r2SCANh gives Ba1 Cr1 O6 Ru1 Sr1 (space group P63mc) a r²SCANh bandgap Eg of 1.79 eV and an Eg,dir − Eg (r2SCANh) of 0.02 eV.